Simulation summary

Calculations on La3GeTe2 [P-3m1] with rMS-RPBEl yield a density of states within about 0.2 eV of the Fermi energy of 0.396 states/eV per atom.

With r²SCAN, we obtain for B2 VRu [Pm-3m] a density of states within about 0.2 eV of the Fermi energy of 1.535 states/eV per atom and a ⟨v_F⟩ of 3.146 10⁵ m/s.

Calculations on hexagonal B2InSSc4 [P-6m2, No. 187] with LAK yield a density of states within about 0.2 eV of the Fermi energy of 0.608 states/eV per atom.

With MS-B86bl, we obtain for tetragonal AlAu2LaZn [I-4m2, No. 119] a density of states within about 0.2 eV of the Fermi energy of 0.648 states/eV per atom.

With r2SCAN+rVV10, we obtain for tetragonal Co2FeRuSc2Zr2 [I4mm, No. 107] a density of states within about 0.2 eV of the Fermi energy of 0.369 states/eV per atom.

Calculations on tetragonal CCrFe2Sn [P4/mmm, No. 123] (uniaxially strained by -3% along [001]) with r2SCAN+rVV10 yield a density of states within about 0.2 eV of the Fermi energy of 0.727 states/eV per atom, a spin polarisation in the vicinity of the Fermi level of -42.41 % and a highest spin moment of any atom of 2.255 μB.

Calculations on tetragonal Cs2F5Zn [P4/mmm, No. 123] ((001)-plane biaxial strain: -2%) with HSE (remark: doubtful: the average over energy may be far from the value at the Fermi level itself, and can even change the other way) yield a density of states within about 0.2 eV of the Fermi energy of 0.635 states/eV per atom.

With TASK, we obtain for tetragonal CHfInSc2 [P4/mmm, No. 123] (ε = +1.5% along [110], all other strain components zero) a density of states within about 0.2 eV of the Fermi energy of 0.364 states/eV per atom.